Calculated properties

β-ZrF4(100) decorated with a single ZrF4 unit, reaction Zr* + 4 F* + 2 Htfac(g) → ZrF2(tfac)2(g) + 2 HF(g) (tfac = trifluoroacetylacetonate) at the added Zr atom (originally bonded to 6 F), cell area 1.54 nm²
functional: ωB97M-V//r²SCAN+rVV10
remark: r2SCAN+rVV10 missed its lab check on which materials etch
ΔE_overall per atom removed: 1.47 eV

alpha-AlF3(11-20), reaction Al* + 3 F* + 3 HI(g) → Al vacancy + AlI3(g) + 3 HF(g) at a top Al atom (originally bonded to 5 F), cell area 1.39 nm²
functional: HSE06-D3(BJ)//r²SCAN+rVV10
remark: r2SCAN+rVV10 missed its lab check on which materials etch
ΔE_overall per atom removed: 4.47 eV

fivefold-coordinated site on CrF3(01-12), reaction Cr* + 3 F* + 3 SiCl4(g) → Cr vacancy + CrCl3(g) + 3 SiFCl3(g) at a top Cr atom (originally bonded to 5 F), cell area 1.27 nm²
functional: HSE06-D3(BJ)//r²SCAN+rVV10
remark: r2SCAN+rVV10 missed its lab check on which materials etch; includes a rearrangement of the surface
ΔE_overall per atom removed: 4.11 eV

bulk MnCl2 (space group R-3m), etch reaction MnCl2(s) + HBr(g) → MnClBr(g) + HCl(g)
functional: ωB97M-V//r²SCAN+rVV10
remark: only r2SCAN+rVV10 has a lab check's verdict
ΔE_overall per atom removed: 2.35 eV

CuCl2(s) (space group C2/m), etch reaction CuCl2(s) + CNCH3(g) → CuCl2(CNCH3)(g)
functional: RPBE//r²SCAN+rVV10
remark: only r2SCAN+rVV10 has a lab check's verdict
ΔE_overall per atom removed: -0.48 eV

fivefold-coordinated site on GaF3(01-12), reaction Ga* + 3 F* + H2(g) → Ga vacancy + GaHF2(g) + HF(g) at a top Ga atom (originally bonded to 5 F), cell area 2.01 nm²
functional: RPBE//r²SCAN+rVV10
remark: r2SCAN+rVV10 missed its lab check on which materials etch
ΔE_overall per atom removed: 2.50 eV

LaF3(s) (space group P-3c1), etch reaction LaF3(s) + 2 CH3CN(g) → LaF3(CH3CN)2(g)
functional: ωB97M-V//r²SCAN+rVV10
remark: only r2SCAN+rVV10 has a lab check's verdict
ΔE_overall per atom removed: 3.12 eV

LaCl3(s) (space group P63/m), etch reaction LaCl3(s) + 2 CH3COOH(g) → LaCl(CH3COO)2(g) + 2 HCl(g)
functional: RPBE//r²SCAN+rVV10
remark: only r2SCAN+rVV10 has a lab check's verdict
ΔE_overall per atom removed: 1.29 eV

fluorinated rutile SnO2(110), with 9.3 F per nm², reaction Sn* + 4 F* + 2 PEt3(g) → Sn vacancy + SnF4(PEt3)2(g) at a top Sn atom (originally bonded to 5 O and 1 F), 1.29 nm² cell
functional: rev-vdW-DF2//r²SCAN+rVV10
remark: not checked against measurements; sensitive to the slab's thickness
ΔE_overall per atom removed: 2.01 eV

CuBr(110), reaction Cu* + Br* + CO(g) → Cu vacancy + CuBr(CO)(g) at a top Cu atom (originally bonded to 3 Br), 1.78 nm² cell
functional: HSE06-D3(BJ)//r²SCAN+rVV10
remark: not checked against measurements; the whole slab distorted, so it may not be the real surface
ΔE_overall per atom removed: 1.36 eV

(100) surface of AgCl, reaction Ag* + Cl* + CH3OH(g) → Ag vacancy + Ag(OCH3)(g) + HCl(g) at a top Ag atom (originally bonded to 4 Cl), cell area 1.81 nm²
functional: HSE06-D3(BJ)//r²SCAN+rVV10
remark: r2SCAN+rVV10 missed its lab check on which materials etch; the whole slab distorted, so it may not be the real surface
ΔE_overall per atom removed: 4.55 eV

Fe(110) with a single adatom, reaction Fe* + 2 HCl(g) + 2 PMe3(g) → FeCl2(PMe3)2(g) + H2(g) at the added Fe atom (originally bonded to 4 Fe), cell area 1.44 nm²
functional: RPBE//r²SCAN+rVV10
remark: not checked against measurements
ΔE_overall per atom removed: -2.08 eV

fluorinated (111) surface of cubic bixbyite In2O3, 3.4 F atoms/nm², reaction In* + 3 F* + 2 NMe3(g) → In vacancy + InF3(NMe3)2(g) at a top In atom (originally bonded to 3 O and 3 F), cell area 1.78 nm²
functional: RPBE//r²SCAN+rVV10
remark: not checked against measurements
ΔE_overall per atom removed: 1.98 eV

fluorinated monoclinic ZrO2(-111), with 18.0 F per nm², reaction Zr* + 4 F* + H2(g) → Zr vacancy + ZrHF3(g) + HF(g) at a top Zr atom (originally bonded to 6 F; already out on the surface, 6.4 Å from its lattice site), in a rebuilt form of the surface, 1.33 nm² cell
functional: rev-vdW-DF2//r²SCAN+rVV10
remark: r2SCAN+rVV10 missed its lab check on which materials etch; the surface has many rebuilt forms, and lower ones may exist; the surface is metastable, as it has a lower form
ΔE_overall per atom removed: 4.21 eV

BaF2(s) (space group Fm-3m), etch reaction BaF2(s) + pyridine(g) → BaF2(py)(g) (py = pyridine)
functional: rev-vdW-DF2//r²SCAN+rVV10
remark: only r2SCAN+rVV10 has a lab check's verdict
ΔE_overall per atom removed: 2.98 eV

fluorinated MgO(111), with 13.1 F per nm², reaction Mg* + 2 F* + 2 Al(CH3)3(g) → Mg vacancy + Mg(CH3)2(g) + 2 AlF(CH3)2(g) at a top Mg atom (originally bonded to 3 O and 3 F), cell area 1.22 nm²
functional: RPBE//r²SCAN+rVV10
remark: r2SCAN+rVV10 missed its lab check on which materials etch
ΔE_overall per atom removed: 5.02 eV

Sc2O3(s) (space group Ia-3), etch reaction 1/2 Sc2O3(s) + 3 CH3COOH(g) → Sc(CH3COO)3(g) + 1.5 H2O(g)
functional: r²SCAN+rVV10
ΔE_overall per atom removed: 0.56 eV

ZnF2(s) (space group P42/mnm), etch reaction ZnF2(s) + Hacnac(g) → ZnF(acnac)(g) + HF(g) (acnac = 4-iminopent-2-en-2-olate)
functional: RPBE//r²SCAN+rVV10
remark: only r2SCAN+rVV10 has a lab check's verdict
ΔE_overall per atom removed: 0.96 eV

CuO(s) (space group P21/c), etch reaction CuO(s) + 2 HCl(g) + PMe3(g) → CuCl2(PMe3)(g) + H2O(g)
functional: RPBE//r²SCAN+rVV10
remark: only r2SCAN+rVV10 has a lab check's verdict; r2SCAN+rVV10 distorts this crystal's cell
ΔE_overall per atom removed: -1.84 eV

bare bixbyite-type Y2O3(111), reaction Y* + 3 HCl(g) + 2 pyridine(g) → Y vacancy holding 3 H + YCl3(py)2(g) (py = pyridine) at a top Y atom (originally bonded to 5 O), cell area 1.94 nm²
functional: RPBE//r²SCAN+rVV10
remark: not checked against measurements
ΔE_overall per atom removed: -2.68 eV

β-ZrF4(100) decorated with a single ZrF4 unit, reaction Zr* + 4 F* + 4 HBr(g) → ZrBr4(g) + 4 HF(g) at the added Zr atom (originally bonded to 6 F), cell area 1.54 nm²
functional: ωB97M-V//r²SCAN+rVV10
remark: r2SCAN+rVV10 missed its lab check on which materials etch
ΔE_overall per atom removed: 2.89 eV

Ni(111) with a single adatom, reaction Ni* + 2 CO(g) → Ni(CO)2(g) at the added Ni atom (originally bonded to 3 Ni), cell area 1.30 nm²
functional: r²SCAN+rVV10
remark: not checked against measurements
ΔE_overall per atom removed: -0.96 eV

non-crystalline HfOF2, reaction Hf* + 4 F* + CO(g) → Hf vacancy + HfF4(CO)(g) at a top Hf atom (originally bonded to 6 F), cell area 1.39 nm²
functional: ωB97M-V//r²SCAN+rVV10
remark: not checked against measurements; one site of one small amorphous model
ΔE_overall per atom removed: 2.75 eV

CuCl(s) (space group F-43m), etch reaction CuCl(s) + 2 PEt3(g) → CuCl(PEt3)2(g)
functional: RPBE//r²SCAN+rVV10
remark: only r2SCAN+rVV10 has a lab check's verdict
ΔE_overall per atom removed: -1.19 eV